Calculated properties

r²SCAN+rVV10//rev-vdW-DF2 gives the reaction Ti(N(CH3)2)CpN* → TiCpN* + N(CH3)2* on N/Ti-terminated TiN(100) (remark: the same calculation in rev-vdW-DF2 missed its lab check) an activation barrier from the adsorbed reactant of 1.82 eV.

PBEsol on r²SCAN+rVV10 geometries predicts that the 6-cation-layer free-standing (100) slab of C2/m θ-Al2O3 (indexed on a 11.8 × 2.9 × 5.6 Å cell, 2×1 cell, with 5 H2O taken up on each face per 33 Å² cell) (remark: not checked against measurements; some molecules are loosely bound and turn easily; sensitive to the arrangement of H) has a magnitude of the difference between its faces' vacuum levels of 0.03 eV.

TASK on r²SCAN geometries predicts that ZnO (P63mc) with F on 6.25% of the O sites (2.6×10²¹ cm⁻³) (periodic array of neutral dopants, at the undoped r2SCAN lattice, no spin-orbit coupling) (remark: the same calculation in HSE06 missed its lab check) has a Fermi level above the valence band edge of 3.490 eV, a rise of the absorption edge of 1.659 eV, an optical effective mass of the electrons of 0.568 m_e and a unscreened plasma energy of 2.54 eV.

LAK on r²SCAN geometries gives an O atom (bonded to 1 In, 1 Ga and 1 Zn; 3.88 Å from the defect) at interstitial H (charge -1; as a hydroxyl; nearest metals In at 2.6 Å, Zn at 2.6 Å, Ga at 3.0 Å, Ga at 3.0 Å and Ga at 3.1 Å) in InGaZnO4 in a low-density amorphous state at 5.24 g/cm³ (remark: such values missed their lab check; a learned potential made the glass; metals trap two of the electrons, and in HSE06 such forms are almost never as stable as charge +1) a quadrupole coupling C_Q of ¹⁷O of -3.65 MHz.

HSE06 gives wurtzite Al0.67Sc0.33N with Ca on 2.08% of the cation sites and Si on 2.08% of the cation sites (stress-free, one quasi-random Al30Sc16SiCaN48 cell, single domain) (remark: not checked against measurements) a piezoelectric constant e33 of 2.52 C/m², a piezoelectric constant e31 of -0.68 C/m², a piezoelectric constant e15 of -0.25 C/m² and a piezoelectric constant e31,f of a clamped film of -2.30 C/m².

vdW-DF2 predicts that EtOH adsorbed on bare CoSi2(111), ending in a Si-Co-Si trilayer (coverage 0.91 per nm², intact) (remark: not checked against measurements) has an adsorption energy (negative if bound) of -0.34 eV.

r²SCAN+rVV10 gives an O atom (in C4H10AlO4; bonded to 2 O) of the adsorbed product of the step O-AlMe(OiPr)* + O3 → O-AlMe(OCMe2-OOOH)* (earlier: AlMe2(OiPr) monomer binds at O-H and loses Me as CH4) on (101)-oriented α-cristobalite SiO2 with a single-silanol surface concentration of 4.9 × 10¹⁴ cm⁻² (coverage 0.61 per nm²) (remark: the product may have lower forms) a shortest bond length O-O of 1.42 Å, a longest bond length O-O of 1.44 Å and a height above the adsorbate-free surface's top heavy atom of 1.2 Å.

r²SCAN+rVV10 predicts that the reaction Hf(NMe2)4 → Hf(NMe2)3* + NMe2* (Hf(NMe2)4 = tetrakis(dimethylamido)hafnium) at a full inhibitor layer of trimethoxy(propyl)silane (bound by Si(nPr)(OMe)3 → SiC6H15O3* + ½ H2; 1.9 per nm²) on clean Ru(0001) (1.57 nm² cell) (remark: not checked against measurements; from a constrained structure, not a true saddle) has a transition-state energy (relative to the separated reactants) of 1.89 eV, an activation barrier (from the adsorbed state) of 2.68 eV and a shift of the transition-state energy by the inhibitor (inhibited less uninhibited surface, each at its best site) of 5.08 eV.